{"compound": "La3Zn11", "space_group": "Immm", "method": "DFT-r2SCAN", "nearest neighbours (Zn–Zn) [Å]": 2.52, "nearest neighbours (La–Zn) [Å]": 3.10}